Computed values

Al₂CoCrRh₄ (P4/mmm) was studied in DFT-PBEsol, where its net magnetic moment μ equals 0.7 μB/atom. Within DFT (r2SCAN), Ga₄In₂P₃Sb₃ (P3m1) is found to have a formation energy per atom of -0.3 eV/atom. AlNb₂Pt₄Ti (R3̄m) was studied in DFT (r2SCAN), where its formation energy per atom equals -0.7 eV/atom. Within vdW-DF-C09, Pt₂SrZn₃ (Cmcm) (remark: doubtful: it includes the strain energy of another functional's geometry) is found to have a structural energy difference relative to the P6/mmm form of 24.29 meV/atom. Within DFT-PBEsol, BiTh (R3̄m) (+2% [0001] uniaxial strain, lateral dimensions fixed) is found to have a DOS near EF (about ±0.2 eV) of 1.045 states/eV per atom, a mean magnitude of the group velocity on the Fermi surface of 5.651 10⁵ m/s and a tension-positive uniaxial stress of 2.427 GPa. Al₂N₄SnZn (Pm) was studied in DFT-PBEsol, where its crystal density equals 5.122 g cm⁻³, its nearest-neighbor distance averaged over all atoms equals 1.922 angstrom, its cell length a equals 5.278 angstrom, its lattice constant b equals 3.238 angstrom, its c-axis length equals 5.579 angstrom and its β angle of the conventional unit cell equals 90.01 deg. Within PET-OMAD-S (machine-learned potential), AgCdS₂Tl (P2/c) is found to have a softest optical mode frequency at q = 0 (negative if unstable) of 18.64 1/cm. WNi7 (Fm-3m) (+1.6% uniaxial strain along [111]) was studied in hybrid DFT (HSE06), where its computed band gap equals 0.0 eV.